DFT results

bilayer of a-Al2O3 on top of a-InGaZn4O7, added N atom (bonded to 1 H at 1.02 Å and 3 Zn at 1.94 to 2.03 Å; 2.0 Å into the amorphous InGaZn4O7 from the interface) at N on O's site with added H (charge 0; 1.7 Å into the amorphous InGaZn4O7 from the interface) in a stack
functional: HSE06 ΔSCF
remark: atoms' shifts narrowly missed their lab check; one small model of the interface; a lower structure may be missing
N 1s binding energy relative to the valence band maximum of amorphous InGaZn4O7, calibrated to one measured peak: 394.91 eV

gaseous Ni(PH3)⁻, doublet, anion of: (phosphine)nickel
functional: ωB97X-D3(BJ)
d(Ni–P): 2.707 Å

Cl atom transfer from adsorbed Ta(CH3)Cl to the Al-terminated Al3Ta(110) surface, leaving Ta(CH3)*
functional: harmonic transition-state theory on r2SCAN+rVV10//rev-vdW-DF2
remark: the same calculation in rev-vdW-DF2 missed its lab check on barriers
log10 of the forward rate constant in s⁻¹ at 200 °C: 3.2
log10 of the forward rate constant in s⁻¹ at 300 °C: 4.8
log10 of the forward rate constant in s⁻¹ at 400 °C: 6.0
log10 of the reverse rate constant in s⁻¹ at 300 °C, per site at unit coverages: 11.4

interstitial H in amorphous InGaZnO4 (cooled at 270 K/ps), 168-atom sample no. 4
functional: DFT-r2SCAN
remark: a learned potential made the glass; not checked against measurements
average energy across every O site relative to the most stable form found, +1 charge state: 0.96 eV
standard deviation of the energy over all O sites, charge +1: 0.43 eV

amorphous phase of In-Ga-Zn-O with 4:1:1 cation stoichiometry, O atom (bonded to 3 In and 1 Ga at 2.05 to 2.30 Å), sample 4, generated by quenching, no defect introduced
functional: DFT-r2SCAN
remark: such values missed their lab check; a learned potential made the glass
electric quadrupole coupling constant C_Q of the O-17 nucleus: 2.35 MHz
quadrupolar asymmetry parameter ηQ: 0.70

rutile TiO2, (101) film at +0.5% biaxial strain, space group P1, the ideal rutile cell's axes, single domain at 0 K and fixed strain
functional: DFT-PBEsol
remark: the same calculation in r2SCAN+rVV10 missed its lab check; its symmetry isn't settled; undoped rutile TiO2 comes out much too soft
out-of-plane dielectric constant between fields of ±1 MV/cm: 386
polarisation response to a 1 MV/cm field normal to the film, in the less polarisable sense: 33.99 μC/cm²
out-of-plane energy storage density at 1 MV/cm (stiffer polarity): 11.06 J/cm³

Al2O3-covered In0.5Ga0.5As(110), Ga atom (bonded to 3 As at 2.43 to 2.46 Å; 0.0 Å from the defect's centre; 1.3 Å into the In0.5Ga0.5As from the interface) at a Ga dangling bond (backed by three As) (charge +1; 1.3 Å into the In0.5Ga0.5As from the interface) in a stack
functional: PBEsol ΔSCF on HSE06 geometries
remark: atoms' shifts narrowly missed their lab check; one small model of the interface; the alloy is an ordered stand-in
Ga 2p binding energy shift with respect to the same atom without the defect: 1.02 eV
initial-state part of the defect-induced Ga 2p BE shift (same atom, with vs. without the defect): 1.10 eV
core-hole screening contribution to the Ga 2p shift with respect to the same atom in the absence of the defect: -0.08 eV

polar o-phase (Pca21) HfO2 (101) film with 8 layers of metal ions and vacuum on both sides, c as the polar axis, biaxial strain of +3%, no adsorbates
functional: LDA on r2SCAN+rVV10 geometries
remark: not checked against measurements
bulk energy difference ΔE (equally strained parent crystal minus unstrained monoclinic P21/c): 149.0 meV per cation

C (Fd-3m), B migration by the interstitial mechanism, path: the lowest for long-range travel, charge +1
functional: DFT-HSE06
activation energy for migration: 0.49 eV

ZrSiO4 with an amorphous structure, reaction Si-O + H2O → Si-OH + H-O of one molecule with one Si-O bond, at a single typical bond 1.58 Å long, where the attacked silicon has 4 Si–O bonds and the leaving oxygen has 1 O–Si and 1 O–Zr bonds 140° apart
functional: rev-vdW-DF2 on r2SCAN+rVV10 geometries
remark: barely checked against measurements; a learned potential made the glass; other bonds change too; probably about 0.2 eV too low, to judge by coupled cluster on molecules; the search is unsure in glasses with a metal; the attacked bond doesn't fully break
saddle-point energy (isolated molecule + pristine glass taken as zero): 1.16 eV

clean TiN(100) surface, reaction WCl5 → WCl4* + Cl* at a full inhibitor layer of bis(dimethylamino)dimethylsilane (bound by SiMe2(NMe2)2 → SiC4H12N* + C2H6N*; 1.1 per nm²), less one molecule per cell,, surface cell area 1.78 nm², p = 10 Pa
functional: transition-state theory on rev-vdW-DF2//r2SCAN+rVV10
remark: not checked against measurements; its electronic state is in doubt; with estimated vibrations
kB T² d ln k/dT for the reaction from the adsorbed state at 400 °C: 0.97 eV
log10 of the rate constant from the adsorbed state in s⁻¹ at 400 °C: 6.0
log10 of the rate constant of the reverse reaction in s⁻¹ at 400 °C: 5.3
lg(rf / s⁻¹) per site, reverse reaction excluded, T = 400 °C: 4.0

gas-phase DEA reaction AsOF2 + e⁻ → AsOF⁻ + F
functional: r2SCAN-D4//ωB97X-D3(BJ)
remark: not checked against measurements
thermodynamic threshold (T = 0 K): 1.29 eV

Ru (P6_3/mmc, hexagonal), free-standing (11-20) slab, 1.22 nm thick,, number of atomic layers N = 9
functional: DFT-r2SCAN
remark: not checked against measurements; magnetic here, unlike the bulk, perhaps spuriously
formation energy per atom relative to the parent bulk crystal at 0 K: 0.494 eV/atom
(E − E_bulk)/A at 0 K (A the nominal surface area): 3.56 J m-2

diamond cubic Si (Fd-3m, cubic), interstitial W (W(i)) diffusion, path: the lowest for long-range travel, charge +1
functional: DFT-r2SCAN
remark: a change of spin could lower the barrier; it may have changed its form; this method missed its lab check
lowest migration barrier over all orientations under -2% biaxial strain in the (001) plane: 2.304 eV

NH2/Ir(111), clean surface, undissociated, 0.98 molecules/nm²
functional: RPBE
shortest bond length between an N atom of the adsorbate and an Ir atom of the surface: 2.11 Å

borophosphosilicate glass with three B and two P to 14 Si (modelled as Si28B6P4O75), one Xe atom
functional: rev-vdW-DF2 on r2SCAN+rVV10 geometries
remark: not checked against measurements; the glass is a bond-switching model
energy of solution at the energetically preferred site (w.r.t. the free gas, negative means bound, median of 5 model cells): -0.04 eV

amorphous In-Ga-O with In:Ga = 3:1, O atom (bonded to 3 In and 1 Ga at 1.88 to 2.20 Å), sample 3, generated by quenching, no defect introduced
functional: LAK on r2SCAN geometries
remark: such values missed their lab check; a learned potential made the glass
electric quadrupole coupling constant C_Q of the O-17 nucleus: 2.78 MHz

bixbyite In2O3, Nb-for-In substitution (Nb(In)), Wyckoff position 24d, coordinated by 6 O at an average distance of 2.19 Å
functional: DFT-HSE06
remark: a further charge may be stable
most positive stable charge state: 2 e
lowest value of q among the stable charge states: 0.00 e

InP:Si (F-43m, N_Si = 3.1×10²⁰ cm⁻³, 1.56% of P sites), periodically repeated neutral impurity, at the pure host's r2SCAN+rVV10 lattice constants, SOC not included
functional: TASK on r2SCAN geometries
remark: not checked against measurements
Ev(doped) − Ev(undoped) for the lowest sublevel of the split edge: -0.293 eV
spectral weight in the lowest-energy level arising from valence band edge splitting: 17 %
doping-induced shift of the second-lowest VBM-derived level: 0.114 eV
weight of the second-lowest split VBM level in the spectral function: 82 %

gaseous GaF2I, name: difluoroiodogallium
functional: r2SCAN-D4//ωB97X-D3(BJ)
remark: not checked against measurements; probably a little low, as the bonds to iodine come out too short
VEA: 0.76 eV
first VDE of the corresponding monoanion: 3.13 eV

beta-Ga2O3 (C2/m, monoclinic), interstitial Pd (Pd(i)), in the most stable geometry along its diffusion pathway
functional: DFT-HSE06
remark: not checked against measurements
relaxation volume in charge state 0: 17.0 Å³

gas-phase reaction e + SbClBr → SbBr + Cl⁺ + 2e
functional: CCSD(T)//ωB97X-D3(BJ)
remark: not checked against measurements
thermodynamic threshold (T = 0 K): 16.01 eV

gas-phase dissociation MoCl5(OMe2)⁺ → MoCl5 + Me2O⁺
functional: ωB97M-V//ωB97X-D3(BJ)
remark: not checked against measurements; far from the other functionals
reaction energy for dissociation at 0 K: 1.47 eV

3C-SiC (F-43m, cubic), Ni-for-Si substitution (Ni(Si)), total spin moment of 2 μB in the 0 charge state and 3 μB in the -1 charge state
functional: DFT-r2SCAN
remark: such energies were too low in their lab check
photon energy of vertical emission on electron capture at charge 0, if radiative: 0.61 eV
E_opt (vertical), electron photoionization to the conduction band from charge -1: 1.11 eV
vertical transition energy for radiative hole capture, initial charge state -1: 0.62 eV
vertical valence-band-to-defect transition energy, initial charge 0: 1.11 eV

gaseous Si(nBu)F2, name: butyldifluorosilicon
functional: ωB97M-V without VV10//ωB97X-D3(BJ)
molecular dipole moment: 2.56 D

amorphous phase of In-Ga-Zn-O with 3:1:2 cation stoichiometry, O atom (neighbours Ga at 1.87 Å (which has 3 O), In at 2.06 Å (5 O), In at 2.15 Å (6 O); 3.54 Å from the defect) at an O vacancy holding one H (charge -1; as H on metal; the missing O was bonded to 2 In, 1 Ga and 1 Zn; nearest metals Ga at 1.9 Å, Zn at 1.9 Å, In at 2.1 Å, In at 2.3 Å and In at 3.7 Å)
functional: HSE06 ΔSCF on r2SCAN geometries
remark: not checked against measurements; a learned potential made the glass; metals trap two of the electrons, and in HSE06 such forms are almost never as stable as charge +1; without the cell's charged background, about 0.2 eV higher per unit of positive charge
oxygen 1s core-level binding energy minus its mean value in the film without defects: -0.14 eV

methylated amorphous SiO2 (a model of SiOCH), with 2.8 Si-CH3 and 1.4 OH per nm², reaction O-H* + Ru(cymene)(chd) → O-Ru(chd)(cymene·H)* (Ru(cymene)(chd) = (1,3-cyclohexadiene)(p-cymene)ruthenium) at a full inhibitor layer of bis(dimethylamino)dimethylsilane (bound by SiMe2(NMe2)2 + H* → SiC4H12N* + C2H7N; 0.7 per nm²), 1.45 nm² cell, gas at 10 Pa
functional: transition-state theory on ωB97M-V//r2SCAN+rVV10
remark: not checked against measurements; an unconfirmed saddle; one patch of a glass that a learned potential made; the slab may have a lower form; with estimated vibrations
log10 of the rate constant from the adsorbed state in s⁻¹ at 250 °C: -9.1

monoclinic ZrO2 (P21/c), Ag migration by the interstitial mechanism, path: the lowest for long-range travel, charge +1
functional: DFT-HSE06
remark: not checked against measurements
activation energy for migration: 2.36 eV

amorphous Ga-Zn-O with Ga:Zn = 1:5, Zn atom (bonded to 4 O; 3.84 Å from the defect) (the lower in shift of 2 such) at an O vacancy holding two H (charge +2; as one H on metal and a hydroxyl; the missing O was bonded to 4 Zn; nearest metals Zn at 2.1 Å, Zn at 2.2 Å, Zn at 2.3 Å, Zn at 2.8 Å and Zn at 3.7 Å)
functional: DFT-r2SCAN
remark: not checked against measurements; a learned potential made the glass; without the cell's charged background, about 0.2 eV higher per unit of positive charge; with the core hole its sign may differ
Zn 1s BE shift (initial state only) vs. mean Zn BE of the defect-free film: -0.33 eV
initial-state ΔBE(Zn 1s) vs. the same atom without the defect: 0.20 eV

isolated neutral Be–Ti diatomic system, energies in the center-of-mass system, collision at zero impact parameter, lowest state found
functional: scalar-relativistic LDA
remark: not checked against measurements
distance of closest approach at 1 eV: 1.579 Å
distance of closest approach at 3 eV: 1.371 Å
distance of closest approach at 10 eV: 1.103 Å
distance of closest approach at 30 eV: 0.898 Å
distance of closest approach at 100 eV: 0.671 Å
distance of closest approach at 300 eV: 0.4574 Å

amorphous phase of In-Ga-Zn-O with 10:1:1 cation stoichiometry, O atom (bonded to 3 In and 1 Zn at 1.95 to 2.30 Å), sample 1, generated by quenching, no defect introduced
functional: DFT-r2SCAN
remark: such values missed their lab check; a learned potential made the glass
electric quadrupole coupling constant C_Q of the O-17 nucleus: 2.21 MHz
quadrupolar asymmetry parameter ηQ: 0.84

NbAl3 (110) (I4/mmm, tetragonal), outer planes as cut: Al2/AlNb/Al2/AlNb at depths of 0.0/1.4/2.7/4.1 Å, axes: 3.8 × 3.8 × 8.6 Å
functional: r2SCAN+rVV10//rev-vdW-DF2
remark: not checked against measurements
work function Φ: 4.0 eV